Task: estimate the MACE-MPA-0+D3(BJ) (machine-learned potential) result for Ag2MgGeS4 (Ama2).
Answer: cell volume per atom 22.0 Å^3/atom

Q: What does rigid-ion Morse (force field) give for Ba2SrSn3O9 (P-3m1)?
A: The cell volume per atom is 13.9 Å^3/atom.

Task: estimate the RPBE result for Co2VSi (Fm-3m).
Answer: lowest optical phonon frequency at Γ (imaginary shown as negative) 230.3 1/cm

Task: estimate the PBEsol result for GaAl3Sb2As2 (R3m).
Answer: computed band gap E_g 0.00 eV